Simulation summary

monoclinic Au2Y2SO3 in Pm was studied in PBEsol, where its mean electronic dielectric constant ε∞ equals 6.437 and its directionally averaged long-wavelength refractive index equals 2.537.

Within r2SCAN+D3(BJ), orthorhombic Ti2Na2RbCsO6 in Amm2 is found to have a mean electronic dielectric constant ε∞ of 3.311 and a directionally averaged long-wavelength refractive index of 1.819.